Simulation summary

1. AlSn₄, (001) thin film, with a thickness of about 13 Å: GGA-PBEsol vacuum work function 4.27 eV
2. delafossite silver aluminum oxide (R-3m), substitutional As impurity at the O site, 1 out of 14: r²SCAN energy of substitution 7.53 eV
3. trigonal RbHgBiBr₆(11-20) surface (P312), 3.7-Å-thick slab: GGA-PBEsol CBM depth below vacuum 3.57 eV
4. trigonal Be₃ZnCd₂Se₃Te₃(10-10) surface (P31m), 18.3-Å-thick slab: revTPSS CBM depth below vacuum 3.59 eV
5. orthorhombic Nb₈Fe(010) surface (Fmmm), 9.7-Å-thick slab: r2SCAN+rVV10 calculated bandgap energy 0.00 eV
6. orthorhombic Fe₂Pd₆Au (Fmmm): BLYP near-Fermi-level density of states (DOS, window half-width ≈ 0.4 eV) 0.806 states/eV per atom, spin polarization around the Fermi energy -51.77 %, maximum site-projected spin moment 3.242 Bohr magnetons
7. rhombohedral Pd₄In₃Al (R3): r²SCAN near-Fermi-level density of states (DOS, window half-width ≈ 0.4 eV) 0.283 states/eV per atom
8. Sb2SSe2 (R3m), Br substituting for S, 1 in 7: r2SCAN+D3(BJ) energy of substitution -0.09 eV
9. hexagonal V₄ZnC₂S (P-6m2): r²SCAN lattice parameter along the a axis 3.014 Å, c-axis lattice parameter 11.72 Å
10. TiCu3Ag5 (Imm2): r2SCAN-L (remark: doubtful: it includes the strain energy of another functional's geometry) heat of formation 0.16 eV per atom
11. HgMg2Zn2SeTe4 (Cm): PET-OMat-S (machine-learned potential) S-wave velocity of the polycrystalline material 1.770 km/s, elastic Debye temperature θD 186.6 K
12. tetragonal WPt₅Cu₄(110) surface (P4/mmm), 5.9-Å-thick slab: GGA-PBEsol surface energy γ 2.37 J/m^2
13. rhombohedral Ti₂WMoC₄(11-20) surface (R3m), 4.6-Å-thick slab: GGA-PBEsol vacuum work function 4.39 eV
14. monoclinic Au₆In₃Sb₂(001) surface (P2₁/c), 9.8-Å-thick slab: HSE06 (remark: doubtful: the cells may differ in a second way, such as a distortion that only some of them made, so their differences needn't come from the stated change) vacuum work function 4.49 eV
15. orthorhombic scandium oxybromide (Pmmn), 2D sheet, 2 ML: LDA harmonic average of the effective mass of holes over crystal directions 1.121 m0
16. trigonal Ga₂Al₄N₃As₃ (P3m1): r²SCAN near-Fermi-level density of states (DOS, window half-width ≈ 0.4 eV) 0.064 states/eV per atom
17. monoclinic WMo₃Se₄Te₄ (Cm), 2D sheet, 1 monolayer: r2SCAN+D3(BJ) harmonic average of the effective mass of holes over crystal directions 0.688 m0
18. Ga4Al3P4As3 (Imm2), neutral As-on-Al antisite (site 1 of 3), 28-atom cell, from the pure elements: PET-MAD-S 1.6 (machine-learned potential) formation enthalpy 2.97 eV
19. rhombohedral SnGe₃S₂Se₂(11-20) surface (R3m), 9.8-Å-thick slab: GGA-PBEsol ionization potential (IP) 4.60 eV
20. tetragonal MoPt₅Cu₄(101) surface (P4/mmm), 8.2-Å-thick slab: r²SCAN surface energy γ 2.13 J/m^2
21. tetragonal CuAuSn (I4/mmm), substitutional In impurity at the Au site, 1 out of 10: TM near-Fermi-level density of states (DOS, window half-width ≈ 0.4 eV) 0.318 states/eV per atom
22. orthorhombic Pt₅NiGe₄ (Amm2): MACE-MPA-0 (machine-learned potential) volume per atom 15.9 Å³ per atom
23. Pb2Cd2SSe3 (P1), neutral O interstitial, 32-atom cell: r2SCAN+rVV10 calculated largest energy gap near the Fermi level 1.509 eV, calculated ε(lowest unoccupied) − ε(highest occupied) 1.509 eV
24. rhombohedral Sr₂Ca₂MgIn₃ (R3m): HSE06 calculated bandgap energy 0.00 eV